Calculated properties

crystal & symmetry & system & functional & remark & ionisation energy [eV] \\
\hline
SnSiGe₂(010) surface & Pmc2₁, no. 26 & 21.3 Å film, hydrogen-capped & TASK & - & 4.20 \\
Sr3NBi & P63/mmc & (11-20) surface, 7.2 Å film & PBEsol+D3(BJ) & - & 1.69 \\
Sr2Cu2ZnO2Se2 & I4/mmm & (100) surface, 4.0 Å film & LDA & - & 3.20 \\
fluorite-type barium fluoride(110) surface & - & 4.3 Å film & r²SCAN & - & 7.18 \\
SbGaSe2Te & Pm & sheet, 2 layers & LDA & doubtful & 5.56 \\
In4GaPAs4 & Cm & (010) surface, 8.4 Å film & r²SCAN & - & 5.22 \\
Tl₂Se₅ & - & (010) thin film, about 12 Å thick, with S for the outermost Se & GGA-PBEsol & - & 4.85 \\
MgZn₄Se₅(100) surface & I4̄, no. 82 & 9.0 Å film & GGA-PBEsol & - & 5.75 \\